Crystal  Space group  Functional  Remark  Average electron effective mass [m0]
ordered MgSn0.5Ge0.5O3  R3  LDA  -  0.33
I2O6RbTl  Pm  r²SCAN  -  0.51
magnesium beryllium mercury telluride (Mg2BeHgTe4)  P-42m  HSE06  doubtful  0.15
InAl4As4Sb  R3m  PBEsol  -  0.08
iridium gallium sulfide (IrGaS)  Pmn21  SOGGA  -  0.53
SrPbF6  Fm-3m  HLE17  -  1.32
barium strontium lutetium oxide (Ba2SrLu4O9)  R3  PBEsol  -  0.41
BeHg3S3Te  R3m  PBEsol  -  0.07
AgAlTe2  P42/m  PBEsol+D3(BJ)  -  0.52
SnB2O3Br2  P31m  r2SCAN+rVV10  -  1.50
lanthanum zinc palladium oxide (La2ZnPdO6)  R-3  optB86b-vdW  -  1.54
ordered In0.5Al0.5BN2  Pm  MS1  -  0.36